Simulation summary

compound; case; functional; remark; result
MnP-structure NiSi(010) / 7-plane N-terminated rock-salt TaN(111) / MnP-structure NiSi(010); listed from the bottom up, matched at 3:10:3 surface cells, strained by up to 2.3%, each crystal's close-packed rows turned from the last one's by 7° then 7°; r²SCAN; "this method missed its lab check; an idealized interface; a layer is distorted or partly rebuilt"; Wa, TaN/overlying NiSi interface 1.48 J/m²
fcc Ir(111) / 1 atomic plane of bcc W(110) / fcc Ir(111) junction; listed from the bottom up, matched at 15:14:15 surface cells, strained by up to 1.8%, each crystal's close-packed rows turned from the last one's by 11° then 11°, the two leads twinned; GGA-PBEsol; "the same calculation in r2SCAN missed its lab check; an idealized interface; a layer is distorted or partly rebuilt"; Wad (W/upper Ir) 7.05 J/m²
coincidence interface of Al(111) with Ti(0001); matched at 13:12 surface cells, rotated by 16.1°, Ti strained by 0.2% and 0.2%; r2SCAN+rVV10; "the same calculation in r2SCAN missed its lab check; an idealized interface; a lower structure may exist; the misfit has moved into the conductor"; "interfacial adhesion energy 3.49 J/m²; W_sep for adhesive failure, both faces keeping their interfacial atoms 3.97 J/m²"
the hcp Ru(0001) / I4/mmm Pt2Si(112) junction; listed from the bottom up, matched at 15:4 surface cells, strained by up to 1.9%, close-packed rows parallel; GGA-PBEsol; "the same calculation in r2SCAN missed its lab check; an idealized interface"; adhesion work of Pt2Si atop Ru 3.68 J/m²